Calculated properties

Formula, Symmetry, Theory, Intraband plasma energy for polarisation parallel to the c axis [eV], ⟨ρλ⟩ (orientational average) [10⁻¹⁶ Ω m²], ρλ perpendicular to the c-axis [10⁻¹⁶ Ω m²], c-axis resistivity–mean free path product [10⁻¹⁶ Ω m²], Poisson's ratio from the Hill-averaged bulk and shear moduli, Longitudinal acoustic velocity (polycrystalline average) [km s⁻¹]
hexagonal LiZn5, No. 189, DFT-PBE, 7.986, 11.25, 12.25, 9.660, 0.270, 4.122